Calculated properties

At the HSE06 level, a complex of hydrogen with silicon-site platinum close to where Si3N4 meets (001)-oriented Si (located in Si, interface 1 at a distance of 3.9 Å) (remark: one site in one model; one charge is only metastable; not checked against measurements) shows an E(-1/-2) − E_V, with E_V of Si of 1.34 eV. At the HSE06 level, an N vacancy decorated with 2 F atoms in the interfacial region of Si2N2O on Si(001) (located in Si, interface 1 at a distance of 0.2 Å) (remark: one site in one model; one charge is only metastable; this method missed its lab check) shows an E(+3/+2) − E_V, with E_V of Si of -0.04 eV.